Simulation summary

PBEsol run on Li2ClBr in P3m1 finished: volume per atom = 22.6 Å³ per atom
r2SCAN run on YBiAl2O6 in P-3m1 finished: volume per atom = 12.3 Å³ per atom